compound & case & functional & remark & result \\
\hline
transition state of the gas-phase protolysis WH2Cp2 + HI → WHCp2I + H2 & singlet PES & ωB97X-D3(BJ) & - & magnitude of the imaginary frequency 617 cm-1; W-H distance (additional bond between the two reactants) 2.45 Å; W-H Mayer bond order (additional bond between the two reactants) 0.17; total Hirshfeld charge on the first reactant's atoms 0.55 e \\
gas-phase ion-pair formation e⁻ + GeEt3 → GeEt2⁻ + C2H5⁺ + e⁻ & - & B2GP-PLYP-D3(BJ)//ωB97X-D3(BJ) & not checked against measurements & thermochemical threshold energy at 0 K 9.43 eV \\
non-crystalline In–Ga–Zn oxide with [In]:[Ga]:[Zn] = 10:1:1 & In atom (bonded to 6 O at 2.13 to 2.26 Å), melt-quench model no. 1, without defects & r²SCAN & such values missed their lab check, which had only other elements; a learned potential made the glass & quadrupole coupling C_Q of ¹¹⁵In 139 MHz; field-gradient asymmetry η 0.40 \\
an O vacancy in amorphous In-Ga-Zn oxide (In:Ga:Zn = 3:1:2) & mean over 4 sites with 2 In + 1 Ga around the O site & HSE & a learned potential made the glass; not checked against measurements; the RPA puts such levels lower in energy; leaves out sites that trap nothing; some of its traps are shallow in r2SCAN, and may ionise in a larger cell & transition level below conduction band (+2/0) -0.28 eV; transition level below conduction band (+2/0, after any downhill hop at each charge) -0.42 eV; transition level below conduction band (+2/0, with both charges kept at one site) -0.17 eV \\